Within LDA, a Na₂SO₄-V(010) slab (4.9 Å thick layer) (remark: doubtful: it includes the strain energy of another functional's geometry) is found to have a γ_surf of 0.49 J/m².
Within PET-OMAD-S (machine-learned potential), the (101) surface of Ir2Cu (space group I4/mcm) (3.5 Å film) is found to have a γ_surf of 1.69 J/m².
a trigonal In₂GaP₃(112̄0) slab (space group #156) (4.1 Å thick layer) was studied in optB88-vdW (remark: doubtful: it includes the strain energy of another functional's geometry), where its γ_surf equals 0.66 J/m².
Within PBEsol, a delta-ZnCl₂(100) slab (6.4 Å thick layer) is found to have a γ_surf of 0.13 J/m².